Calculated properties

[ωB97X-D3(BJ)] gaseous TiMe2⁻, doublet, anion of: dimethyltitanium: distance between the central Ti atom and a coordinating C atom = 2.156 Å, angle C-Ti-C = 128 °
[ωB97X-D3(BJ)] gas-phase silylation Ti(N(CH3)2)3Cp + SiH4 → Ti(N(CH3)2)3(SiH3) + CpH: internuclear separation of the reacting Ti–C bond in the first reactant = 2.39 Å, Mayer bond order of the first reactant's reacting titanium–carbon bond = 1.74, Hirshfeld charge of Ti in the first reactant = 0.44 e, second reactant's reacting H–Si bond length = 1.48 Å, H–Si Mayer bond order in the second reactant (reacting bond) = 0.96